Computed values

Cu2ZnGeTeS3 (space group Cm) | strained cells' levels (r2SCAN, without spin-orbit coupling) | hole deformation potential Ξ<sub>h</sub>: 2.1 eV
In3AsSe3 (space group Cm) | strained cells' levels (r2SCAN, without spin-orbit coupling) | hole deformation potential Ξ<sub>h</sub>: 1.7 eV
InSSb (space group C2/m, no. 12) | strained cells' levels (r2SCAN, without spin-orbit coupling) | hole deformation potential Ξ<sub>h</sub>: 2.8 eV
Sn5SeS4 (space group Cmc21), temperature: 600, bands: hse06, carriers: holes, doping: 19 | strained cells' levels (r2SCAN, without spin-orbit coupling) | hole deformation potential Ξ<sub>h</sub>: 2.3 eV